Simulation summary

Calculations on Co6 Pb3 Si3 Ti1 (P3m1) with PET-OMat-S (machine-learned potential) (remark: without LO-TO splitting) yield a highest optical phonon frequency at Γ of 380 cm^-1.